crystal & space group & functional & mean distance from the B site to its 4 nearest neighbours [Å] \\
\hline
B7AlAs2Sb6 & Pm & DFT (r2SCAN) & 2.261 \\